First-principles data

Task: estimate the r²SCAN result for PtSbAs (P2₁3).
Answer: incompressibility 133 GPa

Q: What does HSE give for In₅SnSb₃Te (P1)?
A: The computed min. direct gap is 0.31 eV.

Q: What does r2SCAN+U give for KAgV2Te2O12 (Cc)?
A: The crystallographic density D_x is 4.62 g/cm³ and the formation energy ΔE_cp relative to the most competing phases is 24 meV atom⁻¹.

Q: What does r²SCAN give for a Sc₅As₂Te₄(113̄) slab (P2/m)?
A: The E_vac − E_F is 4.02 eV.

Task: estimate the HSE result for KBaYWO₆ (F4̄3m).
Answer: computed min. direct gap 3.98 eV

Q: What does HSE give for Pb4Zr3TiO12 (Cm)?
A: The formation enthalpy is -2.49 eV/atom.

Q: What does HSE06, on the structure from r2SCAN+U give for Cr3O5 (P-1)?
A: The ε_∞ (HSE06) is 5.40.

Task: estimate the HSE result for Gd₂HfO₅ (Cmcm).
Answer: computed E_gap 5.43 eV